Calculated properties

[HSE06 (partly with r2SCAN force constants) + T-matrix and Boltzmann transport] C (Fd-3m), Ce on C's site, charge +2, no free-carrier scattering, 1e20 defects/cm³ (remark: the same calculation in r2SCAN missed its lab check on dopants that give free carriers; from a small supercell, whose images affect the defect strongly): phonon thermal conductivity at 200 K = 551 W m⁻¹ K⁻¹, phonon thermal conductivity at 400 K = 377 W m⁻¹ K⁻¹, phonon thermal conductivity at 600 K = 354 W m⁻¹ K⁻¹
[r2SCAN + T-matrix and Boltzmann transport] gallium mononitride, Cu interstitial, charge state +1, free-carrier scattering neglected, defect concentration 1 × 10²⁰ cm⁻³, directionally averaged (remark: this method missed its lab check on dopants that give free carriers; the defect's scattering is probably a little low): phonon thermal conductivity at 200 K = 158 W m⁻¹ K⁻¹, phonon thermal conductivity at 400 K = 85.4 W m⁻¹ K⁻¹, phonon thermal conductivity at 600 K = 61.8 W m⁻¹ K⁻¹
[r2SCAN + T-matrix and Boltzmann transport] elemental silicon, substitutional Ge dopant, neutral, defect concentration 1 × 10²⁰ cm⁻³ (remark: this method missed its lab check): phonon thermal conductivity at 200 K = 156 W m⁻¹ K⁻¹, phonon thermal conductivity at 400 K = 77.2 W m⁻¹ K⁻¹, phonon thermal conductivity at 600 K = 52.0 W m⁻¹ K⁻¹
[r2SCAN + T-matrix and Boltzmann transport] sapphire (aluminum(III) oxide), substitutional Cu on the Al site, orientationally averaged, 1×10²⁰ cm⁻³ defects in the -2 charge state, Cu displaced from the lattice site on relaxation, without phonon–carrier scattering (remark: this method missed its lab check on dopants that give free carriers; the defect's scattering is probably a little low; may not be converged in the phonon mesh): phonon thermal conductivity at 200 K = 45.5 W m⁻¹ K⁻¹, phonon thermal conductivity at 400 K = 21.3 W m⁻¹ K⁻¹, phonon thermal conductivity at 600 K = 14.7 W m⁻¹ K⁻¹
[HSE06 (partly with r2SCAN force constants) + T-matrix and Boltzmann transport] bixbyite diindium trioxide, substitutional P on the O site, 1E20 defects/cm3 of charge +5, P shifted off its lattice site (interstitial-like, adjacent vacancy), phonon scattering by carriers not included (remark: the same calculation in r2SCAN missed its lab check on dopants that give free carriers; the defect's scattering is probably a little low; may not be converged in the phonon mesh; rough, as an atom is too loosely held to be harmonic): phonon thermal conductivity at 200 K = 7.30 W m⁻¹ K⁻¹, phonon thermal conductivity at 400 K = 4.85 W m⁻¹ K⁻¹, phonon thermal conductivity at 600 K = 3.86 W m⁻¹ K⁻¹
[PBEsol (partly with r2SCAN force constants) + T-matrix and Boltzmann transport] monoclinic hafnium(IV) oxide, substitutional La on the Hf site, charge state -1, free-carrier scattering neglected, defect concentration 1 × 10²⁰ cm⁻³, directionally averaged (remark: the same calculation in r2SCAN missed its lab check on dopants that give free carriers; the defect's scattering is probably a little low; the host's anharmonic force constants fit less well than usual): phonon thermal conductivity at 200 K = 16.7 W m⁻¹ K⁻¹, phonon thermal conductivity at 400 K = 8.46 W m⁻¹ K⁻¹, phonon thermal conductivity at 600 K = 5.86 W m⁻¹ K⁻¹
[PBEsol (partly with r2SCAN force constants) + T-matrix and Boltzmann transport] zinc-blende boron monophosphide, substitutional F on the P site, neutral, F relaxed off-center, defect concentration 1 × 10²⁰ cm⁻³ (remark: the same calculation in r2SCAN missed its lab check; from a small supercell, whose images affect the defect strongly): phonon thermal conductivity at 200 K = 220 W m⁻¹ K⁻¹, phonon thermal conductivity at 400 K = 106 W m⁻¹ K⁻¹, phonon thermal conductivity at 600 K = 78.0 W m⁻¹ K⁻¹
[HSE06 (partly with r2SCAN force constants) + T-matrix and Boltzmann transport] zinc-blende Ge0.5Si0.5 (F-43m, cubic), substitutional Nb on the Ge site, modeled as ordered, net defect charge -1 e, 2S = 2, defects at 1 × 10²⁶ m⁻³, scattering by free carriers omitted (remark: the same calculation in r2SCAN missed its lab check on dopants that give free carriers; leaves out scattering by the defect's spin or reorientation; from a small supercell, whose images affect the defect strongly; the real, disordered material conducts heat much less well): phonon thermal conductivity at 200 K = 69.4 W m⁻¹ K⁻¹, phonon thermal conductivity at 400 K = 40.8 W m⁻¹ K⁻¹, phonon thermal conductivity at 600 K = 30.7 W m⁻¹ K⁻¹